Q: What does AM05 give for germanium ditelluride (space group P41212, tetragonal)?
A: The energy of formation is 0.1 eV/atom.

Q: What does PBEsol give for O substituting for B in Ta3B2 (space group P4/mbm) (1 in 12)?
A: The density of states within about 0.4 eV of the Fermi level is 0.312 states/eV per atom.

Task: estimate the rSCAN result for RbCdSbBr2Cl4 (space group C2, monoclinic) (remark: doubtful).
Answer: hole mass (harmonic mean over directions) 4.108 m_e

Task: estimate the SCAN+rVV10 result for Pb substituting for Zn in Cu2ZnSiS4 (space group Pmn21) (1 in 4) (remark: doubtful: it includes the strain energy of another functional's geometry).
Answer: substitution energy 1.6 eV

Q: What does SOGGA give for the (110) face of Nb-Mo-Cr compound Nb4Mo3Cr (space group P4/mmm, tetragonal) (d_slab = 6.7 Å)?
A: The net moment is 0.1 μB/atom.

Task: estimate the r2SCAN result for Sb replacing Si (site 2 of 2) in Mg3Y2Si3N8 (space group Pm, monoclinic) (1 out of 6).
Answer: lattice constant a 4.918 Å, lattice constant b 6.676 Å, lattice constant c 6.146 Å, mean distance from the doped site to its 4 nearest neighbours 1.980 Å and change in volume per atom 4.248 %

Task: estimate the OFR2 result for the Co-Al compound Co2Al (space group Cmmm, orthorhombic).
Answer: net moment 0.8 μB/atom

Q: What does r2SCAN give for TiPtTe4 (titanium platinum telluride) (space group P-3m1, trigonal)?
A: The density of states within about 0.4 eV of the Fermi level is 0.470 states/eV per atom.

Q: What does r2SCAN+rVV10 give for vanadium replacing Ti in Ti-Mn-Pt-Al compound TiMnPtAl (space group F-43m, cubic) (1 out of 8)?
A: The substitution energy is 1.3 eV.

Q: What does r2SCAN give for Pd replacing Ir in Cr-Ir compound CrIr (space group P-6m2, hexagonal) (1 out of 18)?
A: The lattice constant a is 2.665 Å, the lattice constant c is 4.194 Å, the mean distance from the doped site to its 12 nearest neighbours is 2.646 Å and the change in volume per atom is 0.068 %.

Q: What does mBEEF give for the (11-20) face of RbLiTeCl6 (space group P312, trigonal) (d_slab = 9.9 Å) (remark: doubtful: it includes the strain energy of another functional's geometry)?
A: The surface energy is 0.3 J/m2.

Q: What does HSE12 give for the (100) face of Mg-Pt-Al compound MgPt5Al2 (space group I4/mmm, tetragonal) (d_slab = 4.0 Å)?
A: The density of states within about 0.2 eV of the Fermi level is 0.297 states/eV per atom.

Q: What does r2SCAN give for Zr replacing Nb (next to 2 Al, 6 Mo and 6 Nb) in Nb-Mo-Al compound Nb6Mo5Al (space group C2/m, monoclinic) (1 out of 12)?
A: The lattice constant a is 7.920 Å, the lattice constant b is 13.73 Å, the lattice constant c is 4.545 Å, the mean distance from the doped site to its 14 nearest neighbours is 3.009 Å and the change in volume per atom is 0.852 %.

Task: estimate the r2SCAN+SOC result for the (110) face of Fr2TlRhF6 (francium thallium rhodium fluoride) (space group Fm-3m, cubic) (d_slab = 9.8 Å).
Answer: surface energy 0.3 J/m2

Task: estimate the r2SCAN result for a neutral Te vacancy (site 5 of 6) in MgCd2Te3 (space group Cm) (36-atom cell, from the pure elements).
Answer: defect formation energy 3.1 eV

Q: What does HISS+SOC give for the (010) face of BiAlTe3 (bismuth aluminum telluride) (space group P21/m, monoclinic) (d_slab = 12.4 Å) (remark: doubtful: it includes the strain energy of another functional's geometry)?
A: The surface energy is 0.1 J/m2.

Q: What does r2SCAN give for In substituting for Ca in CaHgO2 (space group P63/mmc) (1 in 8)?
A: The calculated widest gap near the Fermi level is 2.135 eV and the calculated gap between filled and empty levels is 0.000 eV.

Task: estimate the HSE06 result for Zr3NbN4 (zirconium niobium nitride) (space group R-3m, rhombohedral) (remark: doubtful: it includes the strain energy of another functional's geometry).
Answer: energy of formation -1.6 eV/atom

Task: estimate the r2SCAN result for a neutral Ca-on-Ag antisite defect (site 2 of 5) in Ca-Ag-Al compound Ca2Ag7Al3 (space group P2/m, monoclinic) (periodic cell with 24 atoms).
Answer: mean outward shift of the defect site's first shell of neighbours 0.099 Å and largest shift of a host atom 0.227 Å

Q: What does mBJ give for Mg2Al3GaS4Se4 (space group P1, triclinic)?
A: The mean electron mass is 0.39 m_e.

Q: What does AM05 give for CaZnP (calcium zinc phosphide) (space group C2/m, monoclinic)?
A: The calculated band gap is 0.7 eV.

Q: What does LDA give for the (100) face of Cd2HgS2Te (space group I-4m2, tetragonal) (d_slab = 8.6 Å)?
A: The calculated smallest direct gap is 0.813 eV.

Task: estimate the PBEsol result for a (010) film of MnIr5 (about 11 Å thick, with Co for the outermost Ir).
Answer: work function 4.4 eV

Q: What does rMS-RPBEl give for the (11-20) face of NaCrSe2 (sodium chromium selenide) (space group R3m, rhombohedral) (d_slab = 7.4 Å) (remark: doubtful: it includes the strain energy of another functional's geometry)?
A: The surface energy is 0.6 J/m2.

Q: What does r2SCAN+rVV10 give for W replacing In in pyrochlore indium disilicate (1 out of 8) (remark: doubtful: the moment doesn't fit the electron count, so bands are partly filled on this k-mesh)?
A: The net spin moment of the cell is 1.111 μB and the largest spin moment on one atom is 0.634 μB.

Task: estimate the PBEsol result for S replacing O in GdBi2O4Cl (space group P4/mmm, tetragonal) (1 out of 16).
Answer: substitution energy 3.9 eV

Task: estimate the HSE06 result for the (0001) face of Mn-Fe compound MnFe4 (space group R-3m, rhombohedral) (d_slab = 4.0 Å) (remark: doubtful).
Answer: work function 3.4 eV

Task: estimate the r2SCAN result for PbGe2Si5 (space group Fmm2).
Answer: hole mass (harmonic mean over directions) 0.145 m_e and median energy of the optical transitions 3.569 eV

Q: What does r2SCAN give for ScMnRuSi2 (scandium manganese ruthenium silicide) (space group I-4m2, tetragonal)?
A: The energy of formation is -0.8 eV/atom.

Task: estimate the HSE06 result for the (010) surface of Cs2In2As2O (space group C2/m) (10.8 Å film).
Answer: calculated smallest direct gap 1.557 eV

Q: What does HISS give for the (11-20) face of Mg2CdZn2Se5 (magnesium cadmium zinc selenide) (space group R3m, rhombohedral) (d_slab = 4.1 Å)?
A: The calculated band gap is 3.6 eV.

Task: estimate the MS1 result for the (10-11) surface of SrPtO3 (space group R-3) (9.2 Å film) (remark: doubtful: it includes the strain energy of another functional's geometry).
Answer: surface energy 1.1 J/m2